Simulation summary

Crystal & Symmetry & Theory & ΔE$_{f}$ [eV/atom] \\
\hline
orthorhombic Y$_{7}$CoSe$_{5}$ & No. 36 & r2SCAN meta-GGA & -1.6 \\
MnGaAlSe4 & I-4 & r2SCAN+rVV10 & -0.9 \\
tetragonal ZrNi$_{15}$In$_{4}$ & No. 123 & r2SCAN meta-GGA & -0.1 \\
tetragonal YHfTiIr$_{2}$ & No. 119 & r2SCAN meta-GGA & -0.9 \\
Zr2AgIn & I4/mmm & r2SCAN meta-GGA & -0.2 \\
ScIrSi & P-62m & r2SCAN meta-GGA & -1.2 \\
Y2Pt2In & P4/mbm & r2SCAN meta-GGA & -1.2 \\
tetragonal MoRhPd & No. 107 & r2SCAN meta-GGA & -0.1 \\